DFT results

| Formula | Symmetry | System | Theory | Result |
|---|---|---|---|---|
| N2 Ta1 Y1 | #194 | - | DFT-r2SCAN | compression modulus 260 GPa |
| Na2S | Pnma | (011) surface | DFT-r2SCAN | surface energy 0.41 J/m^2 |
| Al6 Mg1 O12 Zn2 | #164 | - | DFT-r2SCAN | V/N 9.4 Å^3/atom |
| Nb3 O9 Sn2 | #197 | - | DFT-r2SCAN | largest local moment 0.16 Bohr magnetons; J_s 0.06 T; magnitude of the spin polarisation P at the Fermi energy 74 %; E(lowest non-FM order) − E(FM) 6 meV per magnetic atom |
| Al1 Si1 Ta1 | #43 | - | DFT-r2SCAN | shear modulus G 104 GPa; Young's modulus 260 GPa |
| Eu3 O9 Sc4 | #146 | - | DFT-r2SCAN | compression modulus 138 GPa |
| K2ZrO3 | C2/m | - | DFT-r2SCAN | compression modulus 85 GPa |
| Na2 O11 Ti6 | #12 | - | DFT-r2SCAN | D_calc 3.91 g cm⁻³; signed distance to the hull of all other phases (positive above) 67 meV per atom; energy of cohesion 6.24 eV per atom; density of states at the Fermi level 0.12 per eV per atom |
| As1 O2 Tl1 | #40 | - | DFT-r2SCAN | D_calc 6.11 g cm⁻³; signed distance to the hull of all other phases (positive above) 62 meV per atom; energy of cohesion 3.75 eV per atom |
| Ga5 Ge1 Nb2 | #115 | - | DFT-r2SCAN | compression modulus 131 GPa |
| Cr3 O8 Si2 | #64 | - | DFT-HSE06 | formation energy per atom -2.45 eV per atom |
| Ho7 Pt3 | #186 | (10-11) face | DFT-r2SCAN | surface energy 1.14 J/m^2 |